Computed values

AgScS2 (space group P-3m1), Mg on Sc's site, in the growth that favours it most by r2SCAN with HSE06 band edges → ΔE$_f$(q = +1) with the Fermi energy at the VBM 1.87 eV, ΔE$_f$(q = 0) with the Fermi energy at the VBM 1.16 eV, ΔE$_f$(q = -1) with the Fermi energy at the VBM 1.18 eV